DFT results

According to PBE0@PBE, Ga3InP4 (Cm) has a theoretical lowest direct band-gap energy E_dir of 2.332 eV.